| Formula | Symmetry | System | Functional | Remark | Relative energy vs. I212121 ordering [meV per atom] |
|---|---|---|---|---|---|
| GaAgSSe | P1 | ordering with P1 symmetry, 67% of pairs unlike | PET-OMAD-S (machine-learned potential) | - | -1.405 |
| BeSiCO | Amm2 | - | AM05 | doubtful: it includes the strain energy of another functional's geometry | 79.80 |